r2SCAN meta-GGA predicts that orthorhombic Lu3Tl5 (Cmcm) has an imaginary part of the interband dielectric function at 0.5 eV of 95, an imaginary part of the interband dielectric function at 0.75 eV of 62, an imaginary part of the interband dielectric function at 1 eV of 51, an imaginary part of the interband dielectric function at 1.25 eV of 43, an imaginary part of the interband dielectric function at 1.5 eV of 34 and an imaginary part of the interband dielectric function at 2 eV of 22. r2SCAN meta-GGA predicts that cubic AgInCr4S8 (F-43m) has an on-site magnetic moment m_Cr of 2.78 μB. r2SCAN meta-GGA gives hexagonal SrPdPt3B (P6/mmm) an imaginary part of the interband dielectric function at 3 eV of 12 and an imaginary part of the interband dielectric function at 5 eV of 4.6. r2SCAN meta-GGA gives trigonal Pt2HfO6 (P-31m) a mean Bader atomic volume of platinum of 12.3 Å^3, a mean Bader atomic volume of hafnium of 10.3 Å^3 and a mean Bader atomic volume of oxygen of 11.2 Å^3. r2SCAN meta-GGA predicts that orthorhombic Pt2Al (Pmma) has an electronic DOS at the Fermi energy of 0.17 per eV per atom. r2SCAN meta-GGA predicts that hexagonal ScTi3 (P63/mmc) has an average interband contribution to Im(ε) in the 800–2500 nm range of 36. r2SCAN meta-GGA predicts that orthorhombic FeCo5 (Cmmm) has a real part of the relative permittivity at 633 nm of -0.68 and an ε″(633 nm) of 13. r2SCAN+rVV10 predicts that triclinic C6H10N6O4 (P-1) has an electron DOS mass mde of 7.5 mₑ, an effective density of states in the conduction band at room temperature of 5.2e+20 cm^-3, an E_CB2 − E_CB1 of 0.00 eV, a mh of 4.8 mₑ, a mh* (DOS) of 4.9 mₑ and an effective density of states at the valence band edge at room temperature of 2.7e+20 cm^-3.